First-principles data

Task: estimate the r2SCAN shifted to the HSE06 gap result for CsBiTeO<sub>6</sub> (P312, trigonal).
Answer: static index of refraction (electronic only) 1.83, ion-clamped dielectric constant 3.34, real refractive index (589 nm) 1.89, zero-frequency electronic birefringence Δn(0) 0.092, Δn(589 nm) 0.108 and Abbe no. 18

Task: estimate the r2SCAN+U result for Mg2CrNb2O8 (C2/c).
Answer: d<sub>NN</sub>(Nb–O) 1.84 Å, d<sub>NN</sub>(Mg–O) 1.98 Å and d<sub>NN</sub>(Cr–O) 2.01 Å

Task: estimate the r²SCAN result for YAu<sub>2</sub>Al<sub>2</sub> (P4/nmm, tetragonal).
Answer: width of the hyperbolic region 0.00 eV and average interband ε₂ between 800 and 2500 nm 28

Task: estimate the r2SCAN+rVV10 result for C6H4Br2O2S (Cc).
Answer: number of 2p electrons per carbon atom in filled states 2.5, band center ε_2p − E<sub>VBM</sub> of occupied C states -5.74 eV, number of 1s electrons per hydrogen atom in filled states 0.7, band center ε_1s − E<sub>VBM</sub> of occupied H states -6.02 eV, number of 2p electrons per oxygen atom in filled states 4.3 and band center ε_2p − E<sub>VBM</sub> of occupied O states -5.29 eV

Task: estimate the r²SCAN result for TaGa<sub>2</sub> (I4<sub>1</sub>/amd, tetragonal).
Answer: Fermi-level density of states 0.25 per eV per atom

Q: What does r²SCAN give for MnPt<sub>2</sub>Zn<sub>8</sub> (Immm, orthorhombic)?
A: The C11 is 221 GPa, the C12 is 67.3 GPa, the C13 is 110 GPa, the C22 is 153 GPa, the C23 is 92.3 GPa and the C33 is 172 GPa.

Task: estimate the r²SCAN result for Ca<sub>2</sub>Pt<sub>3</sub>GaSi<sub>4</sub> (P-4m2, tetragonal).
Answer: C11 178 GPa, C12 70.7 GPa, C13 111 GPa, C33 199 GPa, C44 39.0 GPa and C66 26.6 GPa

Q: What does r2SCAN+rVV10 give for Ba<sub>2</sub>Pd<sub>2</sub>Ga (R-3m, rhombohedral)?
A: The magnetization is 0.055 T and the spin polarization ratio at the Fermi level is 14 %.